Calculated properties

a shorted capacitor of polar (Pca21) Hf0.5Zr0.5O2 (001) on Ti-ended TiN(111) and under Mo(110) (8 cation planes thick, ordered alloy, rock-salt TiN and bcc Mo strained to fit the film, abrupt single-domain model, polarization counted from cubic fluorite, polarized away from the top interface, at the interface that the polarization points away from) was studied in r2SCAN+rVV10 (remark: not checked against measurements; the film became distorted at an interface), where its number of contacts per unit area between film Hf and electrode Mo atoms equals 13.9 per nm², its min. contact length (film Hf to electrode Mo) equals 2.93 angstrom and its average contact length d_avg from hafnium in the film to molybdenum in the electrode equals 3.44 angstrom.